Computed values

We ran HSE06 on substitutional yttrium on the hafnium site neighboring substitutional fluorine on the oxygen site in HfO₂ (space group No. 29) (charge +1, spin 1/2, on the O site with 3 Hf at a mean 2.10 Å, about C1 symmetry, nucleus: Hf with 7 O at 2.09 to 2.23 Å, 2.12 Å from the atom with the most spin) (remark: the electron may be partly the host's own; the isotropic part lacks core polarization) and found that its hafnium-177 hyperfine interaction tensor eigenvalue closest to zero is -18.0 MHz, its intermediate-magnitude principal value of the ¹⁷⁷Hf hyperfine tensor is -18.3 MHz and its largest-magnitude principal value of the ¹⁷⁷Hf hyperfine tensor is -20.2 MHz. When Si₂Cl₆ adsorbed on the Si-terminated TaSi₂(101̄2) surface precovered with 11.8 Si atoms/nm² (surface cell area 1.53 nm²) is calculated with optB88-vdW//rev-vdW-DF2 (remark: the same calculation in rev-vdW-DF2 missed its lab check on clean surfaces), the adsorption energy E_ads (negative = bound) is -0.87 eV and the ΔΔE_ads vs. clean surface (positive = weaker binding) is -0.20 eV. When hydrogen in an interstitial position neighboring substitutional beryllium on the gallium site in CuAu-I ordered GaInAs₂ (In and Ga in alternate (001) planes (the real alloy is mostly random), charge 0, Cs symmetry, atom: the defect's H, with 1 As and 1 Be as neighbours) is calculated with r2SCAN (remark: the cell may be too small), the maximum eigenvalue of the atom's 3×3 on-site Hessian block (all other atoms frozen) is 15.2 eV/Å², the middle eigenvalue of the on-site force-constant matrix with all other atoms held fixed is 0.89 eV/Å², the self-force constant along the softest principal axis with the rest of the lattice frozen is 0.63 eV/Å² and the harmonic ZPE(H) − ZPE(D) is 53 meV. We ran DD-r2SCAN on substitutional phosphorus on the oxygen site in monoclinic Ga₂O₃ (O site type: 4 × Ga at mean 2.01 Å, spin polarization 0 μB at q = +5 and 1 μB at q = +4) (remark: it has rearranged away from the named sites; the same atoms are lower as another defect; one charge is never the lowest (negative U); an unsure charge correction; from an extrapolated curve; such values missed their lab check) and found that its relaxation energy in charge state +4, from the equilibrium geometry of charge state +5 is 2.06 eV and its HR factor, q = +4, starting at the q = +5 geometry is 52. When Mn on Ga's site next to a vacancy of Ga in wurtzite GaN (space group P63mc) (charge +1, spin 2, about C1 symmetry, nucleus: Ga with 4 N at 1.93 to 1.94 Å, 4.53 Å from the atom with the most spin) is calculated with r2SCAN on HSE06 geometries (remark: a state with opposed spins is lower; the ground state is unsure), the nuclear quadrupole coupling constant (NQCC) of gallium-69 is 7.91 MHz and the net unpaired spin inside the atomic Voronoi polyhedron is -0.004 electrons. We ran r2SCAN molecular dynamics on the recoil ejection of F from the surface of fluorinated α-Al₂O₃(0001) (15.3 bridging F nm⁻²) (25° off-normal (outward) kick at a random open azimuth to the topmost F with 2 F-Al bonds to the surface, 9.549 eV, one trajectory, 1.37 nm² cell, 0 K) and found that its height of the F atom above its initial position at 67.68 fs is 3.53 Å. We ran r2SCAN on an O atom (bonded to 3 Ga and 1 Zn; 3.14 Å from the defect) at an O vacancy holding one H (charge -1; as H on metal; the missing O was bonded to 3 Ga; nearest metals Ga at 1.2 Å, Ga at 1.8 Å, Ga at 2.8 Å, Ga at 2.9 Å and Zn at 3.5 Å) in amorphous Ga-Zn mixed oxide with a molar Ga-to-Zn ratio of 2:1 (remark: not checked against measurements; a learned potential made the glass; metals trap two of the electrons; without the cell's charged background, about 0.2 eV higher per unit of positive charge; with the core hole its sign may differ) and found that its initial-state O 1s binding energy relative to the average for oxygen in the defect-free film is 0.42 eV and its initial-state contribution to the O 1s binding energy shift, referenced to the same atom with no defect present is -0.01 eV. We ran B3LYP-D4/C-PCM on the fourth intermediate in the aqueous cleavage of the Si-N bond of Si(NH2)2(OH)-NHSiH3 (a cluster model of silicon nitride) by OH⁻ (6 further explicit waters, etchant at 1 mol/L, associative path; at this point: adduct) and found that its Si–N distance to the leaving group is 2.056 Å.